Computed values

LaYNi2O6 in No. 26 by PBE+U -> E_f -2.5 eV per atom
Ba2WTeO8 in No. 82 by r2SCAN -> E_f -2.4 eV per atom